With r2SCAN meta-GGA, we obtain for La3Pd6Ga2 (Im-3m) (remark: the magnetic order is undecided) a net spin moment of 0.0 μ_B/atom.
With r2SCAN meta-GGA, we obtain for CaSn2N2 (R-3m) a K_0 of 36 GPa.
With rev-vdW-DF2, we obtain for Hg5S4O14 (P-1) a theoretical density of 5.31 g/cm³ and an energy above the convex hull of competing phases of 347 meV/atom.
With r2SCAN meta-GGA, we obtain for La2TiNbO3N3 (Pm) a net spin moment of 0.0 μ_B/atom.
Calculations on Mg3Zr9C2N10 (P-3m1) (wavelength: 555, thickness: 200) with PBEsol, for the best-conducting or the mean polarisation (remark: above a zero of ε1 at 1.88 eV that is too damped to count) yield a lowest plasmon energy for the most conductive or the average polarisation of 19.11 eV.
With r2SCAN meta-GGA, we obtain for ZnSi4C3N2 (I-4m2) (temperature: 300, grain: 20) a κ_L along c at 300 K (r2SCAN-BTE) of 52.22 W m-1 K-1.
Calculations on Ruddlesden–Popper Sr3Ti2O7 (I4/mmm) with HSE06 hybrid DFT yield a computed minimum direct band gap of 3.73 eV.
Calculations on the (010) surface of Li4Nd3Ge4 (Immm) with r2SCAN meta-GGA yield a work function φ of 3.3 eV.
In experiments on WS2 (R3m), the smallest direct gap is 2.06 eV (3R, 77 K, A exciton transition energy, exciton binding not added) and the density is 7.73 g/cm³ (3R). With HSE06+D3, we obtain for WS2 (R3m) a computed minimum direct band gap of 2.50 eV, a theoretical density of 8.21 g/cm³ and an energy above the convex hull of competing phases of -910 meV/atom.
With HSE06 hybrid DFT, we obtain for W4SiO12 (C2/c) (temperature: 300) a τ_4ph⁻¹/τ_tot⁻¹ for heat-carrying phonons at T = 300 K (HSE06, Boltzmann equation) of 17.7 % and a Λ at κ_cum/κ_L = 0.5 (HSE06 phonon BTE, 300 K) of 28.8 nm.
With r2SCAN+rVV10, we obtain for the (0001) surface of MgPdO3 (R3c) (remark: may be polar) a surface energy per unit area of 2.3 J/m^2.
With rev-vdW-DF2, we obtain for LaSbTe3 (Pnma) a theoretical density of 6.69 g/cm³ and an energy above the convex hull of competing phases of 75 meV/atom.